Calculated properties

Cd1 Mg1 O3 Zn1 [P-3m1] | PBE | lattice constant a 3.137 Å | lattice constant c 15.65 Å
SnGe2SiO8 [Cmm2] | PBEsol | lattice constant a 6.243 Å | lattice constant b 6.354 Å | lattice constant c 5.851 Å
TaNb3Co8 [R3m], Fe substituting for Co (site 1 of 4), 12.5% Fe | PBEsol | lattice constant a 4.709 Å | lattice constant c 22.99 Å | mean distance from the doped site to its 6 nearest neighbours 2.349 Å | change in volume per atom 0.349 %
ordered Ga0.6Al0.4As0.6Sb0.4 [I-4m2] | PBE | lattice constant a 4.204 Å | lattice constant c 29.62 Å | density 4.640 g/cm³ | mean distance to the nearest neighbour 2.547 Å | shortest distance between two atoms 2.520 Å